* (10-11) PdAu$_2$ surface (space group R-3m, no. 166), slab thickness = 3.7 Å: r2SCAN density of states within about 0.2 eV of the Fermi energy 0.615 states/eV per atom
* Sc$_3$RuPt$_2$, (10-10)-cut slab, approximately 12 Å thick, {211} in cubic notation, with iridium replacing the outermost platinum: PBEsol (remark: doubtful) density of states within about 0.2 eV of the Fermi energy 0.617 states/eV per atom
* VSn$_2$Se$_6$ (space group P-31m, no. 162), freestanding sheet, 2-layer stack: r²SCAN+rVV10 (remark: doubtful: the cells may differ in a second way, such as a distortion that only some of them made, so their differences needn't come from the stated change) density of states within about 0.2 eV of the Fermi energy 0.249 states/eV per atom
* VP$_4$, (001)-cut slab, ~8 Å thick, outermost P replaced by Sb: PBEsol density of states within about 0.2 eV of the Fermi energy 0.431 states/eV per atom
* (100) Ru$_3$Al$_2$B$_2$ surface (space group Cmmm, no. 65), slab thickness = 4.5 Å: r2SCAN density of states within about 0.2 eV of the Fermi energy 0.694 states/eV per atom
* (100) LaGaAl$_3$ surface (space group I4mm, no. 107), slab thickness = 8.5 Å: r2SCAN density of states within about 0.2 eV of the Fermi energy 0.429 states/eV per atom
* Ni6SbTe2 (space group I4mm), (100) surface, 5.6 Å film: HSE06 density of states within about 0.2 eV of the Fermi energy 0.470 states/eV per atom
* ZrAgAl, (100)-cut slab, ~11 Å thick, outermost Ag replaced by Zn: HSE06 density of states within about 0.2 eV of the Fermi energy 0.361 states/eV per atom
* (11-20) Zr$_4$GeC$_2$S surface (space group P-6m2, no. 187), slab thickness = 8.4 Å: PBEsol density of states within about 0.2 eV of the Fermi energy 0.483 states/eV per atom
* (100) SrMnNiGe$_2$ surface (space group I-4m2, no. 119), slab thickness = 4.1 Å: r2SCAN density of states within about 0.2 eV of the Fermi energy 0.509 states/eV per atom, spin polarization near E$_F$ -12.87 %, largest local spin magnetic moment μ$_{spin}$ 4.055 μB
* (001) RuGeSi surface (space group P4/nmm, no. 129), slab thickness = 16.1 Å: LDA density of states within about 0.2 eV of the Fermi energy 0.399 states/eV per atom
* Zr$_2$Ge, (100)-cut slab, ~8 Å thick, outermost Ge replaced by Sn: r2SCAN density of states within about 0.2 eV of the Fermi energy 1.077 states/eV per atom
* YbIr, (110)-cut slab, ~12 Å thick, outermost Ir replaced by Ag: r²SCAN+SOC density of states within about 0.2 eV of the Fermi energy 0.416 states/eV per atom
* (100) BaScSn surface (space group P4/nmm, no. 129), slab thickness = 5.0 Å: PBEsol density of states within about 0.2 eV of the Fermi energy 1.813 states/eV per atom
* (10-10) Eu surface (space group P6$_3$/mmc, no. 194), slab thickness = 9.9 Å: HSE06 density of states within about 0.2 eV of the Fermi energy 0.816 states/eV per atom, spin polarization near E$_F$ 11.92 %, largest local spin magnetic moment μ$_{spin}$ 7.596 μB
* (110) TiVMoCo surface (space group P4mm, no. 99), slab thickness = 8.5 Å: LDA density of states within about 0.2 eV of the Fermi energy 1.158 states/eV per atom
* MgRhIn2 (space group Cmcm), (001) surface, 16.8 Å film: PBEsol density of states within about 0.2 eV of the Fermi energy 0.473 states/eV per atom
* (100) LaCo$_2$AsN surface (space group Cmcm, no. 63), slab thickness = 7.5 Å: HSE06 density of states within about 0.2 eV of the Fermi energy 0.205 states/eV per atom, spin polarization near E$_F$ 62.66 %, largest local spin magnetic moment μ$_{spin}$ 1.910 μB
* (001) ZrIn$_2$ surface (space group I4$_1$/amd, no. 141), slab thickness = 13.6 Å: PBEsol density of states within about 0.2 eV of the Fermi energy 0.402 states/eV per atom
* CeNiSb$_2$ (space group P4/nmm, no. 129): r2SCAN density of states within about 0.2 eV of the Fermi energy 1.006 states/eV per atom
* V4MoIr5 (space group P4/mmm), (110) surface, 3.9 Å film: r2SCAN (remark: doubtful) density of states within about 0.2 eV of the Fermi energy 1.102 states/eV per atom
* (0001) Zn$_4$Al$_3$ surface (space group P6$_3$/m, no. 176), slab thickness = 11.5 Å: HSE06 (remark: doubtful) density of states within about 0.2 eV of the Fermi energy 0.310 states/eV per atom
* (001) Sc$_2$ZnN surface (space group Cmcm, no. 63), slab thickness = 13.3 Å: r2SCAN density of states within about 0.2 eV of the Fermi energy 0.641 states/eV per atom
* Ti4CuGa5 (space group P4/m): HSE06 density of states within about 0.2 eV of the Fermi energy 0.443 states/eV per atom
* (001) LaGa$_3$ surface (space group C2/m, no. 12), slab thickness = 6.9 Å: LDA density of states within about 0.2 eV of the Fermi energy 0.662 states/eV per atom
* (001) Ti$_3$MoPt surface (space group Cmcm, no. 63), slab thickness = 6.6 Å: LDA density of states within about 0.2 eV of the Fermi energy 0.991 states/eV per atom
* (110) Fe$_3$Pd$_5$ surface (space group P4/mmm, no. 123), slab thickness = 3.8 Å: HSEsol density of states within about 0.2 eV of the Fermi energy 0.351 states/eV per atom, spin polarization near E$_F$ -24.74 %, largest local spin magnetic moment μ$_{spin}$ 3.547 μB
* (101) La$_3$Ti$_2$N$_6$ surface (space group I4/mmm, no. 139), slab thickness = 11.6 Å: r2SCAN density of states within about 0.2 eV of the Fermi energy 0.358 states/eV per atom
* (100) Pd$_{13}$Sn$_2$ surface (space group P-1, no. 2), slab thickness = 9.0 Å: HSEsol density of states within about 0.2 eV of the Fermi energy 0.525 states/eV per atom
* (0001) Ca$_3$WN$_3$ surface (space group P6$_3$/m, no. 176), slab thickness = 12.5 Å: N12 density of states within about 0.2 eV of the Fermi energy 0.329 states/eV per atom
* NbTi2Sn2S10 (space group C2/m), sheet, 2 layers: MVS (remark: doubtful: the cells may differ in a second way, such as a distortion that only some of them made, so their differences needn't come from the stated change) density of states within about 0.2 eV of the Fermi energy 0.187 states/eV per atom
* Zr2S3 (space group C2/m), (010) surface, 10.7 Å film: BEEF-vdW density of states within about 0.2 eV of the Fermi energy 0.500 states/eV per atom